Compound & Symmetry & Functional & Result & measured \\
\hline
C$_7$H$_4$EuO$_5$P & Pna2$_1$, no. 33 & r²SCAN+rVV10 & C 2p electron count per atom (filled states) 2.7; occupied C 2p band center relative to the valence band maximum -4.40 eV; P 3p electron count per atom (filled states) 1.3; occupied P 3p band center relative to the valence band maximum -5.45 eV; O 2p electron count per atom (filled states) 4.8; occupied O 2p band center relative to the valence band maximum -3.08 eV & - \\
Rb2KTcO4 & I-4 & DFT-r2SCAN & splitting of the top two valence bands 2.25 eV & - \\
YCr$_2$O$_6$ & P$\bar{3}$1m, no. 162 & r²SCAN+U & real part of the dielectric function at 633 nm 4.0; imaginary dielectric function ε$_2$(633 nm) 3.7 & - \\
CaZrGeO$_5$ & P$\bar{1}$, no. 2 & DFT-r2SCAN & E_above_hull 10 meV per atom; E$_{coh}$ 6.21 eV atom⁻¹; density 4.43 g cm⁻³ & - \\
schmitterite (uranyl tellurite) & - & r²SCAN+rVV10 & electron effective mass m* 10.00 m0 & - \\
MnRuP & P-62m & DFT-r2SCAN & Mn 3d electron count per atom (filled states) 5.5; occupied Mn 3d band center relative to the Fermi level -3.26 eV; Ru 4d electron count per atom (filled states) 7.4; occupied Ru 4d band center relative to the Fermi level -3.03 eV; P 3p electron count per atom (filled states) 3.7; occupied P 3p band center relative to the Fermi level -5.43 eV & - \\
Sr$_5$OS$_4$ & I4, no. 79 & DFT-HSE06 & theoretical E$_g$ (direct) 3.93 eV; theoretical electronic band gap E$_g$ with SOC included 3.62 eV & - \\
MgPd$_3$B & Cm, no. 8 & DFT-r2SCAN & avg. Bader charge (Mg) 1.60 e; avg. Bader charge (Pd) -0.58 e; avg. Bader charge (B) 0.13 e & - \\
Zr$_2$ZnAs & P2$_1$/m, no. 11 & DFT-r2SCAN & As quadrupolar coupling magnitude 31.4 MHz; highest NQR transition frequency for As 17.5 MHz & - \\
Ba$_2$Ir$_2$Sn$_2$N & C2/m, no. 12 & DFT-r2SCAN & real part of the dielectric function at 633 nm 2.3; imaginary dielectric function ε$_2$(633 nm) 11 & - \\
NaYO2 & R-3m & r²SCAN with spin–orbit coupling & magnitude of the valence-band spin splitting 0.00 meV; VB spin-splitting coefficient α 0.00 eV Å; spin splitting Δ$_{CB}$ 0.00 meV; k-linear conduction-band spin-splitting coefficient 0.00 eV Å & - \\
BaNi$_2$Ge$_2$ & Pnma, no. 62 & DFT-r2SCAN & g(E$_F$) 0.34 per eV per atom & - \\
bobierrite (Mg$_3$(PO$_4$)$_2$·8H$_2$O) & - & r²SCAN+rVV10 & volume 8 Å³/atom & - \\
ScZrV$_2$Sb$_2$ & I4mm, no. 107 & DFT-r2SCAN & N(E$_F$) with SOC 0.44 per eV per atom & - \\
CsK2AlAs2 & Ibam & DFT-HSE06 & theoretical E$_g$ (direct) 1.14 eV; theoretical electronic band gap E$_g$ with SOC included 1.14 eV & - \\
V$_4$CoIr$_5$ & P4/mmm, no. 123 & DFT-r2SCAN & magnitude of the V spin magnetic moment with spin-orbit coupling 0.12 μ_B; magnitude of the Co spin magnetic moment with spin-orbit coupling 2.16 μ_B; total spin moment M$_{spin}$ with spin–orbit coupling (SOC) 2.46 μB per formula unit & - \\
ZnCr$_2$GeO$_6$ & R3, no. 146 & r²SCAN+U & absolute difference between majority- and minority-spin VBM energies 1.05 eV; opposite-spin CBM relative to the overall CBM 0.57 eV & - \\
calcium hydride fluoride & F$\bar{4}$3m, no. 216 & DFT-r2SCAN & enthalpy of formation -2.4 eV atom⁻¹ & - \\
MgCu$_2$Zn$_9$ & P6/mmm, no. 191 & DFT-r2SCAN & compression modulus 90 GPa & - \\
AgIn & Pmmn, no. 59 & DFT-r2SCAN & Ag 4d electron count per atom (filled states) 9.8; occupied Ag 4d band center relative to the Fermi level -5.19 eV; In 5s electron count per atom (filled states) 1.3; occupied In 5s band center relative to the Fermi level -5.42 eV; In 5p electron count per atom (filled states) 2.2; occupied In 5p band center relative to the Fermi level -3.71 eV & - \\
Cd3(C4O4)2(OH)2 & C2/m & r²SCAN+rVV10 shifted to the HSE06 gap & direct optical absorption onset E$_{onset}$ at 1 μm⁻¹ 4.01 eV; theoretical onset–gap separation (E$_{onset}$ − E$_{gap}$) 0.68 eV; direct optical absorption onset E$_{onset}$ at 10 μm⁻¹ 4.37 eV; 589 nm absorption coefficient due to k-conserving transitions 0.00 per μm; ideal solar cell efficiency η (thickness L = 0.5 μm, direct absorption) 0.3 % & - \\
HgSn$_2$Bi$_2$ & I4/mmm, no. 139 & DFT-HSE06 & theoretical electronic band gap E$_g$ with SOC included 0.00 eV & - \\
ScPt$_2$In & Cmcm, no. 63 & DFT-r2SCAN & volume 19 Å³/atom & - \\
V5GeB2 & I4/mcm & DFT-r2SCAN & ε$_2$^inter(0.5 eV) 53; ε$_2$^inter(0.75 eV) 56; ε$_2$^inter(1 eV) 39; ε$_2$^inter(1.25 eV) 35; ε$_2$^inter(1.5 eV) 30; ε$_2$^inter(2 eV) 21 & - \\
C$_8$H$_9$BrOS & P$\bar{1}$, no. 2 & r²SCAN+rVV10 & E_above_hull 235 meV per atom; E$_{coh}$ 4.57 eV atom⁻¹; density 1.92 g cm⁻³ & - \\
Zr$_3$Rh$_2$PdZnIn$_2$ & Amm2, no. 38 & DFT-r2SCAN & enthalpy of formation -0.7 eV atom⁻¹ & - \\
SnS & Cmcm & r²SCAN+rVV10 & b-axis hole effective mass 0.89 m0; c-axis hole effective mass 1.3 m0; hole effective mass along the a axis 4.3 m0 & SnS (orthorhombic, Pnma): hole mass = 0.2 m_e (single crystal, in the basal plane, infrared free-carrier reflection), hole mass = 0.95 m_e (density-of-states) \\
Ta4GaP & P4/mcc & DFT-r2SCAN & intensity reflection coefficient at 450 nm 52 %; intensity reflection coefficient at 550 nm 54 %; intensity reflection coefficient at 633 nm 56 %; intensity reflection coefficient at 650 nm 56 % & - \\
Mg(HSeO$_3$)$_2$·4H$_2$O & C2/c, no. 15 & DFT-HSE06 & theoretical bandgap energy 6.5 eV & - \\
Y$_2$MgCoO$_6$ & P2$_1$/c, no. 14 & r²SCAN+U & largest sphere-integrated spin magnetic moment 0.98 μ_B; energy of the lowest competing magnetic order relative to the lowest altermagnetic order -0.7 meV per magnetic atom & - \\
Ti$_3$FeB$_7$ & Cmcm, no. 63 & DFT-r2SCAN & intensity reflection coefficient at 450 nm 49 %; intensity reflection coefficient at 550 nm 52 %; intensity reflection coefficient at 633 nm 51 %; intensity reflection coefficient at 650 nm 52 % & - \\
SrSnBr4 & P2/m & r²SCAN+rVV10 & hole effective mass at 18° from the normal to the ab plane 0.55 m0; m$_h$* (18° from a) 3.9 m0; b-axis hole effective mass 5.3 m0 & - \\